| Formula | Space group | Method | Result | experiment |
|---|---|---|---|---|
| FeLa2N2 | I4/mmm | r²SCAN | ρλ along the worst axis 41.1 ×10⁻¹⁶ Ω m² | - |
| NbTi2HfC4 | P2/m | r²SCAN | average Bader charge of Hf 2.02 e; average Bader charge of Ti 1.80 e; average Bader charge of Nb 1.90 e; average Bader charge of C -1.88 e | - |
| PtSr4O6 | R-3c | r²SCAN | energy offset between the first and second valence bands 0.02 eV | - |
| CeCs2Cl8 | C2/m | r2SCAN + SOC | valence-band spin-splitting energy 0.00 meV; coefficient α of the SOC-induced valence-band spin splitting 0.00 eV Å; conduction-electron spin splitting 0.00 meV; linear spin-splitting coefficient of the conduction band 0.00 eV Å | - |
| CrKP2O5S2 | C2 | r²SCAN | Js 0.17 T | - |
| herzenbergite (stannous sulfide) | - | r2SCAN+rVV10 | in-plane effective electron mass m*e,∥ 0.20 m0; electron density-of-states effective mass 0.31 m0; Nc at 300 K 4.4e+18 cm⁻³; E_CB2 − E_CB1 0.00 eV; hole effective mass 0.26 m0; hole mass mh along the layers 0.26 m0 | hole mass 0.95 m_e (orthorhombic, density-of-states) |
| ordered SBr0.5Cl0.5 | P1 | r2SCAN+rVV10 | energy offset between the first and second valence bands 0.05 eV | - |
| Ga3MnLa3 | C2/m | r²SCAN | per-atom electron population of the occupied La(5d) states 2.1; occupied La 5d band centre relative to EF -1.54 eV; per-atom electron population of the occupied La(4f) states 0.1; occupied La 4f band centre relative to EF -0.98 eV; per-atom electron population of the occupied Mn(3d) states 5.4; occupied Mn 3d band centre relative to EF -3.25 eV | - |
| Co2VB4 | Immm | r²SCAN | optical dielectric constant (real part, 633 nm) 3.8; imaginary relative permittivity (2nk) at 633 nm 29 | - |
| Ni2CoFe | P4/mmm | r²SCAN | elastic constant C11 255 GPa; elastic constant C12 214 GPa; elastic constant C13 157 GPa; elastic constant C33 323 GPa; elastic constant C44 138 GPa; elastic constant C66 190 GPa | - |
| NpMgYO6 | P-31c | r2SCAN shifted to the HSE06 gap | n(0) 2.10; high-frequency dielectric constant 4.42; n(589 nm) 2.18; double refraction at long wavelengths 0.079; refractive-index anisotropy at 589 nm 0.087; Abbe value 17 | - |
| Rh2GeAs | Pmc21 | r²SCAN | ρλ along the worst axis 49.4 ×10⁻¹⁶ Ω m² | - |
| TlPbRhF6 | P-31c | r²SCAN | energy offset between the first and second valence bands 0.00 eV | - |
| Ca2PCl | C2/c | HSE06 | calculated direct band gap 2.19 eV; calculated band gap with SOC 2.19 eV | - |
| Ti2Ni2GeSb | I-42d | r²SCAN | enthalpy of formation -0.64 eV atom⁻¹ | - |
| Ru2CaGeN | Cmcm | r²SCAN | enthalpy of formation -0.54 eV atom⁻¹ | - |